ZrTaCo2Ni2 in Imm2 | WC (remark: doubtful: it includes the strain energy of another functional's geometry) | energy of mixing from ZrTaCo4 and ZrTaNi4 in the F-43m structure: -3.495 meV/atom